HSE06, on the structure from r2SCAN, of the electrons alone, at long wavelengths predicts that As2S5 (space group Fdd2) has a birefringence in HSE06 of 0.576 and a refractive index in HSE06 of 2.118. Experimentally, As2S5 (amorphous) has a refractive index of 2.2 (at 633 nm).
strained cells' stresses (r2SCAN+rVV10) predicts that Mg3Te2Se (space group Cmc21) (temperature: 600, bands: hse06, carriers: holes, doping: 19) has a longitudinal modulus, as AMSET was given it of 61 GPa.